DFT results

formula  space group  case  theory  remark  result
CdTe (cadmium telluride)  -  point defect Ir_Cd  r2SCAN+rVV10 with HSE06 band edges  spin-orbit coupling matters here, and is left out; less sure for a partly filled d or f shell  charge-state transition level (0/-) referenced to the VBM 1.43 eV; charge-state transition level (0/-) under the CBM 0.15 eV
Si (silicon)  -  N_i-O_i complex, net spin 1 μB at charge 0 and 0 μB at charge -1  DFT (r2SCAN)  one charge is never the lowest (negative U); this method missed its lab check  charge-state transition level (0/-) referenced to the VBM 0.76 eV; charge-state transition level (0/-) under the CBM 0.01 eV
Pb2ZrTiO6 (PZT 50/50)  R3m, rhombohedral  point defect Ag_Ti  DD-RSH-CAM  less sure for a partly filled d or f shell  charge-state transition level (-/2-) referenced to the VBM 1.14 eV; charge-state transition level (-/2-) under the CBM 3.27 eV; charge-state transition level (2-/3-) referenced to the VBM 1.42 eV; charge-state transition level (2-/3-) under the CBM 3.00 eV
4H-SiC  P63mc  Al on Si's site next to a vacancy of C, on the hexagonal site of C and the quasi-cubic site of Si, net spin 0 μB at charge +1 and 1 μB at charge 0, in a metastable form at charge +1  HISS  this method missed its lab check  charge-state transition level (+/0) referenced to the VBM 2.29 eV; charge-state transition level (+/0) under the CBM 1.39 eV
GaAl3P4  P-43m  Cl on P's site, an ordered alloy  hybrid DFT (HSE06)  a less sure level; may be too deep; a charge may not be stable  charge-state transition level (2+/+) referenced to the VBM 1.73 eV; charge-state transition level (2+/+) under the CBM 0.58 eV; charge-state transition level (+/0) referenced to the VBM 1.93 eV; charge-state transition level (+/0) under the CBM 0.37 eV
ferroelectric lithium tantalate  -  point defect Pb_Ta  DD-RSH-CAM  spin-orbit coupling matters here, and is left out; this method missed its lab check  charge-state transition level (3+/-) referenced to the VBM 2.02 eV; charge-state transition level (3+/-) under the CBM 4.53 eV; charge-state transition level (-/3-) referenced to the VBM 4.68 eV; charge-state transition level (-/3-) under the CBM 1.86 eV
ceria (cerium dioxide)  -  point defect Sc_Ce, net spin 3 μB at charge +2 and 2 μB at charge +1  DFT (r2SCAN)  the same atoms are lower as another defect; the host itself traps this carrier about as well; this method missed its lab check  charge-state transition level (2+/+) referenced to the VBM 0.06 eV; charge-state transition level (2+/+) under the CBM 2.18 eV
α-aluminum oxide  -  C_Al-Ca_Al complex, in its lowest form at each charge  hybrid DFT (HSE06)  not checked against measurements  charge-state transition level (-/2-) referenced to the VBM 5.39 eV; pressure derivative of the (-1/-2) level position above the valence-band maximum 15 meV/GPa; ∂(E_CBM − ε(-1/-2))/∂P 36 meV/GPa
ordered Mg0.75Cd0.25Te  P-43m, cubic  point defect C_i, an ordered alloy  hybrid DFT (HSE06)  a lower state may be missing; spin-orbit coupling matters here, and is left out; a charge may not be stable; the host's gap may be too narrow; this method missed its lab check  charge-state transition level (3+/2+) referenced to the VBM 0.23 eV; charge-state transition level (3+/2+) under the CBM 2.52 eV; charge-state transition level (2+/+) referenced to the VBM 0.23 eV; charge-state transition level (2+/+) under the CBM 2.52 eV
monoclinic HfO2  P21/c  Nb on Hf's site next to interstitial F, in its lowest form at each charge  hybrid DFT (HSE06)  not checked against measurements  charge-state transition level (0/-) referenced to the VBM 3.95 eV; pressure derivative of the (0/-1) level position above the valence-band maximum 13 meV/GPa; ∂(E_CBM − ε(0/-1))/∂P -13 meV/GPa
an extra Ba atom in porous organosilicate glass (SiCOH) with two methyl groups to three Si  -  mean over cells' lowest sites  PBEsol on r2SCAN geometries  not checked against measurements; the glass is a bond-switching model  charge-state transition level (2+/0) referenced to the VBM 3.35 eV
an extra Mo atom in amorphous Al3O3N  -  mean over cells' lowest sites  DFT (r2SCAN)  not checked against measurements; a learned potential made the glass  charge-state transition level (4+/2+) referenced to the VBM 0.92 eV; charge-state transition level (2+/+) referenced to the VBM 2.05 eV; charge-state transition level (+/0) referenced to the VBM 2.74 eV
rhombohedral yttrium oxyfluoride  -  point defect P_Y  r2SCAN with HSE06 band edges  the host's gap may be too narrow  charge-state transition level (0/2-) referenced to the VBM 5.04 eV; charge-state transition level (0/2-) under the CBM 1.60 eV
diamond (carbon)  -  point defect Cd_C, net spin 2 μB at charge 0 and 1 μB at charge -1  hybrid DFT (HSE06)  -  charge-state transition level (0/-) referenced to the VBM 2.52 eV; charge-state transition level (0/-) under the CBM 2.77 eV
β-gallium(III) oxide  C2/m, monoclinic  Ca_Ga-Ge_Ga complex, in its lowest form at each charge  HSEsol  not checked against measurements  charge-state transition level (+/0) referenced to the VBM 0.44 eV; pressure derivative of the (+1/0) level position above the valence-band maximum 9 meV/GPa; ∂(E_CBM − ε(+1/0))/∂P 35 meV/GPa
AlN (aluminum nitride)  -  Ge_Al-Zn_Al complex, in its lowest form at each charge  DD-r2SCAN  the pair may not be bound; not checked against measurements  charge-state transition level (0/2-) referenced to the VBM 5.82 eV; pressure derivative of the (0/-2) level position above the valence-band maximum 29 meV/GPa; ∂(E_CBM − ε(0/-2))/∂P 14 meV/GPa
alpha-quartz silica  -  Mg_Si-H_i complex, in its lowest form at each charge  DFT (r2SCAN)  not checked against measurements  charge-state transition level (0/-) referenced to the VBM 1.29 eV; pressure derivative of the (0/-1) level position above the valence-band maximum -31 meV/GPa; ∂(E_CBM − ε(0/-1))/∂P 124 meV/GPa